DFT (r2SCAN) predicts that TiNbMoZn (P4mm, No. 99) has a free-carrier plasma frequency of 4.14 eV, an rms band velocity at the Fermi level of 3.52 ×10⁵ m/s, a bulk resistivity × electron mean free path of 11.2 ×10⁻¹⁶ Ω m², a minimum plasma frequency of 3.95 eV, a maximum plasma energy ħω_p of 4.23 eV and an electrical resistivity times electron mean free path (ρ·λ) for transport along the best axis of 10.7 ×10⁻¹⁶ Ω m².
DFT (r2SCAN) gives MoNi₉Sn₂ (P4/mmm, No. 123) a free-carrier plasma frequency of 2.49 eV, an rms band velocity at the Fermi level of 1.88 ×10⁵ m/s, a bulk resistivity × electron mean free path of 16.3 ×10⁻¹⁶ Ω m², a minimum plasma frequency of 2.19 eV, a maximum plasma energy ħω_p of 2.62 eV and an electrical resistivity times electron mean free path (ρ·λ) for transport along the best axis of 14.6 ×10⁻¹⁶ Ω m².
DFT (r2SCAN) predicts that Ti₂TaBi (P4/mmm, No. 123) has a free-carrier plasma frequency of 3.88 eV, an rms band velocity at the Fermi level of 3.83 ×10⁵ m/s, a bulk resistivity × electron mean free path of 13.5 ×10⁻¹⁶ Ω m², a minimum plasma frequency of 3.53 eV, a maximum plasma energy ħω_p of 4.51 eV and an electrical resistivity times electron mean free path (ρ·λ) for transport along the best axis of 9.99 ×10⁻¹⁶ Ω m².
DFT (r2SCAN) gives Ti₅Ir₆Zn (Immm, No. 71) a free-carrier plasma frequency of 4.00 eV, an rms band velocity at the Fermi level of 3.48 ×10⁵ m/s, a bulk resistivity × electron mean free path of 12.4 ×10⁻¹⁶ Ω m², a minimum plasma frequency of 2.58 eV, a maximum plasma energy ħω_p of 5.77 eV and an electrical resistivity times electron mean free path (ρ·λ) for transport along the best axis of 6.21 ×10⁻¹⁶ Ω m².
DFT (r2SCAN) gives SrAu (P2₁/m, No. 11) a free-carrier plasma frequency of 2.85 eV, an rms band velocity at the Fermi level of 4.22 ×10⁵ m/s, a bulk resistivity × electron mean free path of 28.0 ×10⁻¹⁶ Ω m², a minimum plasma frequency of 2.18 eV, a maximum plasma energy ħω_p of 3.53 eV and an electrical resistivity times electron mean free path (ρ·λ) for transport along the best axis of 20.1 ×10⁻¹⁶ Ω m².
DFT (r2SCAN) gives Y₃Ni₄In₄ (Immm, No. 71) a free-carrier plasma frequency of 3.61 eV, an rms band velocity at the Fermi level of 3.78 ×10⁵ m/s, a bulk resistivity × electron mean free path of 15.7 ×10⁻¹⁶ Ω m², a minimum plasma frequency of 2.78 eV, a maximum plasma energy ħω_p of 4.67 eV and an electrical resistivity times electron mean free path (ρ·λ) for transport along the best axis of 9.48 ×10⁻¹⁶ Ω m².
DFT (r2SCAN) gives Zr₃CP (Cmcm, No. 63) a free-carrier plasma frequency of 3.17 eV, an rms band velocity at the Fermi level of 4.13 ×10⁵ m/s, a bulk resistivity × electron mean free path of 20.7 ×10⁻¹⁶ Ω m², a minimum plasma frequency of 2.66 eV, a maximum plasma energy ħω_p of 3.99 eV and an electrical resistivity times electron mean free path (ρ·λ) for transport along the best axis of 14.0 ×10⁻¹⁶ Ω m².
DFT (r2SCAN) gives Ti₅Rh₄Zn (P4/mmm, No. 123) a free-carrier plasma frequency of 4.55 eV, an rms band velocity at the Fermi level of 3.26 ×10⁵ m/s, a bulk resistivity × electron mean free path of 8.18 ×10⁻¹⁶ Ω m², a minimum plasma frequency of 2.68 eV, a maximum plasma energy ħω_p of 5.24 eV and an electrical resistivity times electron mean free path (ρ·λ) for transport along the best axis of 6.26 ×10⁻¹⁶ Ω m².
r2SCAN+rVV10 predicts that EuAu₃(CN)₆·3H₂O (P6₃/mcm, No. 193) has a free-carrier plasma frequency of 0.91 eV, an rms band velocity at the Fermi level of 1.03 ×10⁵ m/s, a bulk resistivity × electron mean free path of 119 ×10⁻¹⁶ Ω m², a minimum plasma frequency of 0.12 eV, a maximum plasma energy ħω_p of 1.11 eV and an electrical resistivity times electron mean free path (ρ·λ) for transport along the best axis of 81.7 ×10⁻¹⁶ Ω m².
DFT (r2SCAN) gives MgRhGa (P6̄2m, No. 189) a free-carrier plasma frequency of 5.19 eV, an rms band velocity at the Fermi level of 6.89 ×10⁵ m/s, a bulk resistivity × electron mean free path of 13.3 ×10⁻¹⁶ Ω m², a minimum plasma frequency of 5.09 eV, a maximum plasma energy ħω_p of 5.25 eV and an electrical resistivity times electron mean free path (ρ·λ) for transport along the best axis of 13.2 ×10⁻¹⁶ Ω m².
DFT (r2SCAN) predicts that Mg₆RhAg₃ (P2₁/m, No. 11) has a free-carrier plasma frequency of 5.41 eV, an rms band velocity at the Fermi level of 7.69 ×10⁵ m/s, a bulk resistivity × electron mean free path of 13.7 ×10⁻¹⁶ Ω m², a minimum plasma frequency of 4.91 eV, a maximum plasma energy ħω_p of 6.03 eV and an electrical resistivity times electron mean free path (ρ·λ) for transport along the best axis of 11.5 ×10⁻¹⁶ Ω m².
DFT (r2SCAN) gives MgHf (P4/nmm, No. 129) a free-carrier plasma frequency of 3.95 eV, an rms band velocity at the Fermi level of 6.15 ×10⁵ m/s, a bulk resistivity × electron mean free path of 21.2 ×10⁻¹⁶ Ω m², a minimum plasma frequency of 2.92 eV, a maximum plasma energy ħω_p of 4.37 eV and an electrical resistivity times electron mean free path (ρ·λ) for transport along the best axis of 17.0 ×10⁻¹⁶ Ω m².